Computed values

Within GGA-PBEsol, Ti(Nb) in C1 Nb1 Ru1 Zr1 (P-6m2, #187) (substituted fraction x = 1/8) is found to have a near-Fermi-level density of states (DOS, window half-width ≈ 0.4 eV) of 0.592 states/eV per atom. Co1 Ga2 Ir1 (Fm-3m, #225) was studied in DFT-LDA, where its near-Fermi-level density of states (DOS, window half-width ≈ 0.4 eV) equals 0.548 states/eV per atom and its highest spin magnetic moment among all atomic sites equals 0.000 μB.